Calculated properties

In4TeSeS2, sheet by GLLB-SC => directional harmonic mean hole mass ⟨1/m_h*⟩⁻¹ 0.295 mₑ
monoclinic ordered Mg0.8Zn0.2S (C2/m) by r2SCAN => directional harmonic mean hole mass ⟨1/m_h*⟩⁻¹ 0.652 mₑ